DFT results

crystal & symmetry & method & result \\
\hline
AsBa2O6Ta & Fm-3m, cubic & MACE-MPA-0 (machine-learned potential) & G_VRH 60.68 GPa; Young's modulus E in the Hill approximation 159.1 GPa; Hill-averaged Poisson ratio 0.311; longitudinal sound velocity vl (polycrystalline) 5.594 km s⁻¹; shear sound speed (polycrystalline) 2.929 km s⁻¹; Debye temperature from elastic constants 398.1 K \\
Co5Mo2Rh & Amm2, orthorhombic & DFT (r2SCAN) & formation energy 0.06 eV/atom \\